Computed values

D022 Al3Ti(112) / 7 atomic planes of N-terminated rock-salt TiN(111) / D022 Al3Ti(112) junction, listed from the bottom up, matched at 3:10:3 surface cells, strained by up to 2.9%, each crystal's close-packed rows turned from the last one's by 28° then 28°, the two leads aligned by r2SCAN (remark: an idealized interface; a lower structure may exist) → interplanar spacing across the interface between the lower Al3Ti and the TiN 1.03 Å, shortest interfacial Al-N distance, bottom Al3Ti to TiN 1.93 Å, shortest interfacial Al-Ti distance, bottom Al3Ti to TiN 2.84 Å, shortest interfacial Ti-N distance, bottom Al3Ti to TiN 1.98 Å, shortest Ti-Ti distance (between the lower Al3Ti and the TiN) 2.88 Å
4H-SiC (space group P63mc), Ru_i defect, net spin 0 μB at charge 0 and 1 μB at charge -1 by r2SCAN (remark: one charge is never the lowest (negative U); such energies were too low in their lab check) → Eem^vert (e⁻ capture, initial q = 0) 0.13 eV, optical ionization energy (vertical) for electron detrapping from charge -1 1.32 eV, vertical PL energy, valence band hole captured by the defect at q = -1 1.28 eV, E_abs for hole photoemission to the valence band from q = 0 (vertical) 2.48 eV
V_S + F near the interface of amorphous Al2O3 on single-layer MoS2, 1.5 Å into the monolayer MoS2 from interface 1 by r2SCAN+rVV10 (remark: one site in one model; a broken-symmetry spin state; includes a wider rearrangement of the stack; not checked against measurements) → binding energy (positive if bound) relative to interstitial F 1.8 Å into the amorphous Al2O3 (Fermi level at the CBM of monolayer MoS2) -0.39 eV
reaction HCOOH* → HCO* + OH* on Ir(211) precovered with 1.6 hfac per nm², 1.82 nm² cell, hfac: hexafluoroacetylacetonate by optB88-vdW//rev-vdW-DF2 (remark: the same calculation in rev-vdW-DF2 missed its lab check on clean surfaces' barriers; the barrier may be too high, as the path starts above the reactants' lowest state) → energy barrier for the surface reaction from the adsorbed initial state 0.97 eV, reverse activation energy relative to the separately adsorbed products 1.55 eV
the reaction Ru(chd)(CO)* → Ru(chd)* + CO* on Ru/Si-terminated CsCl-type RuSi(110) precovered with 14.4 Si per nm², 0.97 nm² cell, chd: 1,3-cyclohexadiene by rev-vdW-DF2 (remark: the saddle has no imaginary mode on a rigid slab) → Ru–C distance in the transition state, breaking bond 2.66 Å, net Bader charge of the adsorbate at the transition state -1.19 e, ZPE correction to the forward barrier -0.04 eV
amorphous Ga-Zn oxide (Ga:Zn = 1:1), Zn atom (bonded to 4 O and 1 H; to 4 O without the defect; 2.20 Å from the defect) at interstitial H (charge -1; as H on metal; nearest metals Zn at 1.6 Å, Zn at 2.2 Å, Zn at 2.4 Å, Zn at 2.8 Å and Ga at 2.8 Å) by HSE06 on r2SCAN geometries (remark: such values missed their lab check; a learned potential made the glass; usually not the lowest form at this charge; includes a lasting rearrangement of the glass) → C_Q(⁶⁷Zn) -36.1 MHz
Si(100)-(2×1), with one H on each dimer atom, reaction Si-H* + NiCp2 → Si-Ni(C5H5)* + CpH (ligand exchange on a hydrogen-ended surface), 1.18 nm² cell by r2SCAN+rVV10 (remark: not checked against measurements; includes a rearrangement after desorption) → energy cost of desorbing the gaseous product from the surface -0.04 eV
atomic Nb adsorbed on Si-terminated NbSi2(10-12) precovered with 9.8 Si per nm², 1.53 nm² cell by rev-vdW-DF2 (remark: this method missed its lab check on clean surfaces; the surface itself rearranges) → formation energy relative to Nb(s) -0.92 eV, change in adsorption energy relative to the clean surface (positive = weaker binding) -1.22 eV